First-principles data

1. SrDyAuTe₃ [Pnma, #62]: r2SCAN+rVV10 volume per atom 30.1 Å3/atom
2. pyrochlore Nd₂Zr₂O₇: hybrid DFT (HSE06) (remark: 4f levels left out) computed direct band gap 5.17 eV
3. NbVO4 [P21212]: r2SCANh net magnetization 0.00 μB per atom
4. Ba₅Zr₂Ti₂WN₁₀ [P4, #75]: r2SCAN+rVV10 computed band gap Eg 0.00 eV
5. 3R-CuRhO₂: DFT (r2SCAN) wavenumber of the strongest IR band 569 cm^-1, IR intensity of the strongest mode 1204 km/mol per formula unit, volume-normalised total infrared band strength 31.85 km/mol per Å³, ratio of strongest-line to total infrared intensity (I_max/I_tot) 81 %, maximum phonon frequency ω_max at the Gamma point (no NAC) 695 cm^-1
6. Sn2GeOsS4 [P1]: DFT (r2SCAN) mass density 6.12 g/cm^3, ΔE vs. competing phases 71 meV atom⁻¹, atomisation energy per atom 4.16 eV/atom
7. Ti₂CoCu [Fm3̄m, #225]: DFT (r2SCAN) ΔHf -0.22 eV/atom
8. Sc3NCl3 [I4132], wavelength: 1000, thickness: 10: r2SCAN, for the best-conducting or the mean polarisation (remark: above a zero of ε1 at 1.01 eV that is too damped to count) lowest plasmon excitation energy (polarization-averaged or polarized along the best-conducting direction) 19.97 eV
9. LiPd₃H₄ [Cccm, #66], (1 1 1) facet: DFT (r2SCAN) surface formation energy 0.95 J/m^2
10. Ca₂Mg₂(CN₂)N₂ [P6₃/mmc, #194]: hybrid DFT (HSE06) ΔHf -0.84 eV/atom
11. TiFeIrAl [F-43m]: DFT (r2SCAN) mass density 10.20 g/cm^3, ΔE vs. competing phases -61 meV atom⁻¹, atomisation energy per atom 5.81 eV/atom
12. U₈VMo₂Tc [Imm2, #44]: r2SCAN+rVV10 shear elastic modulus 96 GPa, Young's modulus E 248 GPa